formula, symmetry, theory, formation energy per atom [eV/atom]
InGaN2, Pmc21, PBEsol, -0.26
GdTmIn, P63/mmc, PBEsol, -0.46